r2SCAN+rVV10 gives the band of the torsion of OH bonded to Si (mixed with the torsion of OH bonded to B; one mode per cell) at the reacting site before the step B-O-H* + HfCl4 → B-O-HfCl3* + HCl (earlier: BCl3 binds at O-H and loses Cl as HCl, then H2O replaces the grafted group's Cl with OH, releasing HCl (twice)) on α-cristobalite SiO2(101) with 4.9 single silanols per nm² (1.6 nm² cell) a proportion of the band due to the named motion of 43 %.

r2SCAN meta-GGA gives the recoil ejection of N from the surface of N-modified Cu(111) (1.5 N nm⁻² added to the bare surface) (momentum imparted along the outward normal to the topmost atom, N, held to the surface by 3 N-Cu bonds, 0.66 nm² surface cell at 0 K) (remark: this method missed its lab check on differences between elements' cohesive energies) a rigid dissociation energy for loss of neutral N (no atoms relaxed) of 3.53 eV.

rev-vdW-DF2 gives the band of the antisymmetric N-H stretch of hydrogen-bonded NH2 bonded to Si (one mode per cell) at the reacting site after the step N-H* + RuCp2 → N-Ru(C5H5)* + CpH on β-Si3N4(0001) surface terminated with 6.0 NH2 and 6.0 NH per nm² (supercell cross-section 1.5 nm²) (remark: such values missed their lab check in r2SCAN+rVV10; the product may have lower forms) a harm. freq. of 3460 cm^-1.

r2SCAN meta-GGA gives the N-terminated rock-salt TaN(111) / hcp Ru(0001) junction (lower crystal first, 3:4 ratio of surface cells, max. strain 0.2%, 30° between close-packed directions of adjacent crystals) (remark: an idealized interface; a layer is distorted or partly rebuilt) a net areal charge density σ_Bader of the lower TaN of 3.7 e/nm² and a top Ru net Bader charge per unit interface area of -3.7 e/nm².

DD-r2SCAN predicts that a Re dopant on a Mg site in magnesium oxide (overall spin moment 3 μB when the defect charge is +2, 2 μB when it is +1) has a generalised configuration coordinate offset ΔQ between the +2 and +1 charge states of 1.08 amu^½ Å and a largest shift in atomic position between the relaxed +2 and +1 charge states of 0.10 Å.

HSE06+D3(BJ)//r2SCAN+rVV10 predicts that an isolated Cu adatom on monolayer WS2 under 1.5% biaxial tensile strain (remark: the same calculation in r2SCAN+rVV10 missed its lab check on metal adatoms) has an E_ads (vs. isolated atom, negative = bound) of -1.127 eV.

r2SCAN meta-GGA predicts that the Si–O complex (Si_Ge–O_i) in germanium (at the measured lattice, charge 0, Cs symmetry, local vibrational mode: the 3rd highest of 4, mainly a stretch of Ge-Si) has a mode kinetic energy fraction on the defect Si of 0.80, a squared amplitude of the normalized mass-weighted eigenvector on a Ge atom 2.37 Å from the defect Si of 0.14, a squared amplitude of the normalised mass-weighted eigenvector on a Ge atom 2.38 Å from the defect Si, larger of 2 such values of 0.02, a mode KE fraction on one Ge at 2.38 Å from defect Si (lower of 2 values) of 0.02 and a vibration angle of the defect's Si atom from a ⟨111⟩ direction of 3 deg.

r2SCAN meta-GGA gives Hf in solid solution in tantalum (space group #229) (remark: this method missed its lab check on differences between solutes) a Q_vac (equilibrium, from the most stable site) of 3.53 eV.

r2SCAN on HSE06 geometries predicts that the Sc–Si complex (Sc_Hf–Si_Hf) in hafnium oxide (space group #29) (charge 0, spin 1/2, about C1 symmetry, nucleus: Sc with 7 O at 2.03 to 2.57 Å, part of the defect, 2.57 Å from the atom with the most spin) (remark: not checked against measurements; a lower, rearranged state exists; the electron may be partly the host's own) has a CQ(⁴⁵Sc) of -33.4 MHz.

r2SCAN on HSE06 geometries predicts that the Si–Ti complex (Si_Al–Ti_Al) in aluminum nitride (charge 0, spin 1, about C1 symmetry, nucleus: Si with 4 N at 1.72 to 1.79 Å, part of the defect, 3.17 Å from the atom with the most spin) (remark: the isotropic part lacks core polarization) has an isotropic hyperfine interaction with the ²⁹Si nucleus of -23.0 MHz and a ²⁹Si anisotropic HFCC A_aniso (A∥ = A_iso + 2A_aniso) of -0.66 MHz.

r2SCAN meta-GGA gives an O atom (bonded to 4 In; 3.87 Å from the defect) at interstitial H (charge -1; as a hydroxyl; nearest metals In at 2.6 Å, In at 2.7 Å, In at 2.8 Å, In at 3.5 Å and In at 3.6 Å) in am-In2O3 (remark: such values missed their lab check; a learned potential made the glass; the structure isn't a minimum in HSE06; it may ionize in a larger cell; metals trap two of the electrons, and in HSE06 such forms are almost never as stable as charge +1; includes a lasting rearrangement of the glass) a ¹⁷O quadrupole coupling C_Q (eQV_zz/h) of 2.39 MHz and a η (EFG) of 0.29.

DFT-LDA gives antipolar orthorhombic (Pbca) Hf0.5Zr0.5O2 with Y on 12.5% of the cation sites and compensating vacancies on 3.12% of the O sites (clamped to the polar phase's (001) plane at +2% biaxial strain, in its own lowest orientation, one quasi-random Hf14Zr14Y4O62 cell) (remark: not checked against measurements) a film energy relative to the polar orthorhombic phase (Pca2_1) film of -17.0 meV per formula unit.

optB88-vdW//rev-vdW-DF2 predicts that SiH2Cl2* dissociation to SiHCl2* and H* on N(CH3)2-precovered (3.7 nm⁻²), Si-terminated C54-TiSi2(111) (cell cross-section 1.36 nm^2) (remark: the same calculation in rev-vdW-DF2 missed its lab check on clean surfaces' barriers; the layer rearranges into a higher form than its reference, and a lower one may exist; any barrier to entering the layer is left out) has a TS energy vs. gas-phase reactant of 0.02 eV.

r2SCAN meta-GGA predicts that a Ga atom (neighbours O at 1.80, 1.85 and 1.86 Å; H at 1.68 Å; nearest metal Ga at 3.08 Å; 1.68 Å from the defect) at an O vacancy holding two H (charge 0; as two H on metals; the missing O was bonded to 3 Ga; nearest metals Ga at 1.9 Å, Ga at 2.0 Å, Ga at 2.1 Å, Ga at 3.7 Å and Ga at 3.9 Å) in In-Ga-O in the amorphous phase (In:Ga at. ratio 1:5) (remark: such values missed their lab check; a learned potential made the glass; the sign means little, as η is near 1) has a ⁷¹Ga quadrupolar coupling constant C_Q of 15.8 MHz and a η (EFG) of 0.93.

LAK on r2SCAN geometries gives an O atom (neighbours Zn at 1.89 Å (which has 2 O), Zn at 2.00 Å (4 O), Zn at 2.02 Å (4 O), Zn at 2.04 Å (4 O); 3.28 Å from the defect) at an O vacancy holding one H (charge 0; as H on metal; the missing O was bonded to 4 Zn; nearest metals Zn at 1.9 Å, Zn at 2.0 Å, Zn at 2.1 Å, Zn at 2.4 Å and Zn at 3.6 Å) in Ga-Zn-O in the amorphous phase (Ga:Zn at. ratio 1:5) (remark: not checked against measurements; a learned potential made the glass; this form is never the stable one in HSE06) an isotropic ¹⁷O hyperfine constant a_iso of -40.8 MHz, a smallest-magnitude principal component of the oxygen-17 hyperfine interaction of -31.3 MHz, an oxygen-17 principal hyperfine parameter A of intermediate magnitude of -31.6 MHz and a largest-magnitude principal component of the oxygen-17 hyperfine interaction of -59.6 MHz.

LAK on r2SCAN geometries predicts that an O atom (bonded to 2 In and 1 Zn at 1.91 to 2.11 Å) in amorphous In-Ga-Zn-O (In:Ga:Zn = 10:1:1) (defect-free, melt-quenched sample 5) (remark: such values missed their lab check; a learned potential made the glass) has a ¹⁷O quadrupole coupling C_Q (eQV_zz/h) of 3.90 MHz.